First-principles data

| Crystal | Symmetry | System | Theory | Cutoff frequency for 50% of the phonon heat transport [cm-1] | Cutoff frequency for 90% of the phonon heat transport [cm-1] |
|---|---|---|---|---|---|
| strontium magnesium antimonide (SrMg₂Sb₂) | P3̄m1, trigonal | 600 K | r2SCAN+rVV10 | 60 | 95 |
| potassium lithium europium fluoride (K₅Li₂EuF₁₀) | Pnma, orthorhombic | 300 K | r2SCAN meta-GGA | 45 | 121 |